First-principles data

formula & space group & case & functional & result \\
\hline
Co$_{3}$Ni & I4/mmm & substitutional Zn impurity at the Co site (site 2 of 2), site fraction 1/24 & TASK & electronic density of states near the Fermi level (within about 0.4 eV) 0.824 states/eV per atom; spin polarization ratio near the Fermi energy -71.56 %; total spin magnetic moment of the cell 48.35 Bohr magnetons; largest on-site spin moment 1.957 Bohr magnetons \\
Co$_{2}$CuAl$_{2}$ & Fmmm & - & r2SCAN meta-GGA & electronic density of states near the Fermi level (within about 0.4 eV) 0.594 states/eV per atom; spin polarization ratio near the Fermi energy -53.32 %; largest on-site spin moment 1.497 Bohr magnetons \\
Sr$_{5}$Pd$_{2}$Sn & Fmmm & neutral Sr vacancy (3-fold site), 32-atom simulation cell & rev-vdW-DF2 & electronic density of states near the Fermi level (within about 0.4 eV) 0.505 states/eV per atom \\
D019 MoIr$_{3}$ & - & substitutional Pb impurity at the Mo site, site fraction 1/6 & OFR2 & electronic density of states near the Fermi level (within about 0.4 eV) 0.567 states/eV per atom \\